isolated Co adatom on Cu(111) with 25% Sb in the top layer / transition-state theory on RPBE with r2SCAN+rVV10's prefactor (remark: not checked against measurements; the added element's arrangement is assumed) / adatom hop rate per path along the easy diffusion direction at 25 °C 6.3e+07 s⁻¹ / adatom hop rate per path along the easy diffusion direction at 100 °C 5.2e+08 s⁻¹ / adatom hop rate per path along the easy diffusion direction at 250 °C 5.8e+09 s⁻¹ / adatom hop rate per path along the easy diffusion direction at 400 °C 2.2e+10 s⁻¹
fluorine adatom on rhodium (111) / transition-state theory on r2SCAN+rVV10 with PBEsol's prefactor (remark: this method missed its lab check on barriers; the slab's magnetism may be an artefact; only a scale, as the barrier is under 3 kT) / adatom hop rate per path along the easy diffusion direction at 400 °C 5.1e+11 s⁻¹